* tetragonal Bi1 Sb1 U1 in P4/nmm, no. 129: DFT (r2SCAN) (remark: doubtful: the cells may be in different spin or electronic states, so their differences needn't come from the stated change) D(E) averaged from about 0.2 eV below to about 0.2 eV above E$_{F}$ 0.837 states/eV per atom, degree of spin polarisation around E$_{F}$ 62.30 %, maximum local spin moment 2.217 Bohr magnetons
* tetragonal Cu4 Hf3 Nb1 in P4/mmm, no. 123: DFT (r2SCAN) D(E) averaged from about 0.2 eV below to about 0.2 eV above E$_{F}$ 0.746 states/eV per atom, degree of spin polarisation around E$_{F}$ 19.14 %